Computed values

According to r²SCAN, W3NiB3 [Cmcm] (r2SCAN-optimized geometry with lattice parameters a < b < c) has a specific Sharvin conductance, (001) plane of 0.475 ×10¹⁵ S/m², a specific Sharvin conductance, (100) plane of 0.477 ×10¹⁵ S/m², a specific Sharvin conductance, (010) plane of 0.537 ×10¹⁵ S/m², a specific Sharvin conductance, (110) plane of 0.490 ×10¹⁵ S/m², a specific Sharvin conductance, (101) plane of 0.478 ×10¹⁵ S/m² and a specific Sharvin conductance, (011) plane of 0.539 ×10¹⁵ S/m².
According to HSE06 on r2SCAN geometries, a Zn atom (bonded to 4 O; 3.92 Å from the defect) at interstitial H (charge -1; as H on metal; nearest metals Ga at 1.5 Å, Zn at 2.2 Å, Zn at 2.3 Å, Zn at 2.9 Å and Zn at 3.4 Å) in a-Ga-Zn-O (cation ratio Ga:Zn = 1:2) (remark: such values missed their lab check; a learned potential made the glass; usually not the lowest form at this charge) has a ⁶⁷Zn quadrupolar coupling constant C_Q of -13.3 MHz.
At the LDA level, monoclinic (P21/c) HfO2 with Y on 6.25% of the cation sites and Ta on 6.25% of the cation sites (stress-free, one quasi-random Hf28Y2Ta2O64 cell) (remark: not checked against measurements) shows an energy relative to the polar orthorhombic Pca2_1 phase of -42.3 meV per formula unit.
According to HSE06 on r2SCAN geometries, a Zn atom (bonded to 4 O; 3.53 Å from the defect) at an O vacancy holding one H (charge -1; as H on metal; the missing O was bonded to 2 In and 2 Zn; nearest metals Zn at 1.6 Å, In at 1.9 Å, Zn at 2.3 Å, In at 2.8 Å and Zn at 3.5 Å) in amorphous In-Ga-Zn-O (In:Ga:Zn = 1:1:2) (remark: such values missed their lab check; a learned potential made the glass; metals trap two of the electrons, and in HSE06 such forms are almost never as stable as charge +1) has a ⁶⁷Zn quadrupolar coupling constant C_Q of 27.5 MHz.
At the r2SCAN-D4//ωB97X-D3(BJ) level, Cl atom elimination from GeCl3(OAc) upon gas-phase electron capture to leave the GeCl2(OAc)⁻ anion (remark: not checked against measurements) shows a minimum energy thermochemically required for the reaction at 0 K of 0.11 eV.
According to transition-state theory on HSE06-D3(BJ)//r2SCAN+rVV10, the etch step (*Si)SiCl3 + H2O(g) → *SiH + SiCl3(OH)(g) (H2O breaking the last Si-Si back bond) on hydrogen-terminated silicon (111) with one Si-H bond per top-layer atom (1.15 nm² slab model) (remark: r2SCAN+rVV10 missed its lab check on barriers) has a log10(r/s⁻¹) for barrier crossing per vacant site from the gas at 1 Torr and 25 °C of -25.4, a log10(r/s⁻¹) for barrier crossing per vacant site from the gas at 1 Torr and 250 °C of -13.5, a log10(r/s⁻¹) for barrier crossing per vacant site from the gas at 1 Torr and 600 °C of -7.0, a log10 k (k in s⁻¹, reaction from the adsorbed state, 25 °C) of -19.8 and a log10 k (k in s⁻¹, reaction from the adsorbed state, 250 °C) of -7.0.
At the PBEsol level, Zr2Al [I4/mcm] (remark: not checked against measurements) shows a λ of 0.635, a transport electron-phonon coupling constant λ_tr along a of 0.593, a c-axis transport electron–phonon coupling constant of 0.642 and an ω_ln (log-averaged phonon frequency) of 13.3 meV.
At the transition-state theory on HSE06-D3(BJ)//r2SCAN+rVV10 level, dicarbonyl(cyclopentadienyl)(ethyl)ruthenium adsorbed on a-Ta2O5 with an OH site density of 4.7 sites/nm² (slab cell with a surface area of 1.27 nm²) (remark: not checked against measurements; one patch of a glass that a learned potential made; the slab has a lower form) shows an Arrhenius E_des for intact molecular desorption at 250 °C of 1.23 eV, a log10(k_des/s⁻¹) for molecular desorption at 150 °C of 3.7, a log10(k_des/s⁻¹) for molecular desorption at 250 °C of 6.5, a log10(k_des/s⁻¹) for molecular desorption at 350 °C of 8.4 and a log10(k_des/s⁻¹) for molecular desorption at 450 °C of 9.7.